Simulation summary

formula	symmetry	system	theory	calculated widest gap in the density of states around E_F [eV]	calculated ε(lowest unoccupied) − ε(highest occupied) [eV]
Li4Cl3Br	Cmmm	Se substituting for Br, 1 in 4	LDA	4.674	0.000
Li4SrSe2Br2	#123	point defect Te_Se, 1/8 substitution	LDA	2.392	2.392
In2Al2P3As	#25	point defect Cd_Al (next to 4 P), 1/8 substitution	vdW-DF-cx	1.401	0.000
Cd2PCl	P3m1	Bi substituting for Cd (3-fold site), 16.7% Bi	PBEsol+D3(BJ)	0.457	0.000